{"compound": "CoNiSi4", "space_group": "P4/mmm", "system": "-1% biaxial strain in the (001) plane", "method": "DFT (LDA)", "DOS near EF (about ±0.2 eV) [states/eV per atom]": 0.191}